Calculated properties

tetragonal TaRh6Sn (P4/mmm, tetragonal) / r2SCAN meta-GGA / optical absorption per unit volume of a small spherical particle in water between 400 and 700 nm: 8.8 μm²/μm³ / optical absorption per unit volume of a small spherical particle in water between 700 and 1350 nm: 3.3 μm²/μm³
trigonal SrPt2CuSi2 (P-3m1, trigonal) / r2SCAN meta-GGA / optical absorption per unit volume of a small spherical particle in water between 400 and 700 nm: 29 μm²/μm³ / optical absorption per unit volume of a small spherical particle in water between 700 and 1350 nm: 2.5 μm²/μm³
TiV5Pd2 (P-4m2) / r2SCAN meta-GGA / optical absorption per unit volume of a small spherical particle in water between 400 and 700 nm: 13 μm²/μm³ / optical absorption per unit volume of a small spherical particle in water between 700 and 1350 nm: 2.7 μm²/μm³
WNiIr (Imm2) / r2SCAN meta-GGA / optical absorption per unit volume of a small spherical particle in water between 400 and 700 nm: 8.7 μm²/μm³ / optical absorption per unit volume of a small spherical particle in water between 700 and 1350 nm: 3.3 μm²/μm³
monoclinic Au2ZnGa (C2/c, monoclinic) / r2SCAN meta-GGA / optical absorption per unit volume of a small spherical particle in water between 400 and 700 nm: 9.5 μm²/μm³ / optical absorption per unit volume of a small spherical particle in water between 700 and 1350 nm: 2.3 μm²/μm³
orthorhombic BaPdIn4 (Cmcm, orthorhombic) / r2SCAN meta-GGA / optical absorption per unit volume of a small spherical particle in water between 400 and 700 nm: 20 μm²/μm³ / optical absorption per unit volume of a small spherical particle in water between 700 and 1350 nm: 3.4 μm²/μm³
SrIn4 (I4/mmm) / r2SCAN meta-GGA / optical absorption per unit volume of a small spherical particle in water between 400 and 700 nm: 10 μm²/μm³ / optical absorption per unit volume of a small spherical particle in water between 700 and 1350 nm: 4.8 μm²/μm³
tetragonal ZrAg2 (I4/mmm, tetragonal) / r2SCAN meta-GGA / optical absorption per unit volume of a small spherical particle in water between 400 and 700 nm: 19 μm²/μm³ / optical absorption per unit volume of a small spherical particle in water between 700 and 1350 nm: 4.5 μm²/μm³
rhombohedral Y2Ir3Al (R-3m, rhombohedral) / r2SCAN meta-GGA / optical absorption per unit volume of a small spherical particle in water between 400 and 700 nm: 14 μm²/μm³ / optical absorption per unit volume of a small spherical particle in water between 700 and 1350 nm: 4.9 μm²/μm³
orthorhombic Ba2Sb3 (Immm, orthorhombic) / r2SCAN+rVV10 / optical absorption per unit volume of a small spherical particle in water between 400 and 700 nm: 13 μm²/μm³ / optical absorption per unit volume of a small spherical particle in water between 700 and 1350 nm: 3.5 μm²/μm³
MgPdIn4 (I4/mcm) / r2SCAN meta-GGA / optical absorption per unit volume of a small spherical particle in water between 400 and 700 nm: 10 μm²/μm³ / optical absorption per unit volume of a small spherical particle in water between 700 and 1350 nm: 3.3 μm²/μm³
monoclinic TlV2O6 (C2/m, monoclinic) / r2SCAN meta-GGA / optical absorption per unit volume of a small spherical particle in water between 400 and 700 nm: 6.0 μm²/μm³ / optical absorption per unit volume of a small spherical particle in water between 700 and 1350 nm: 7.7 μm²/μm³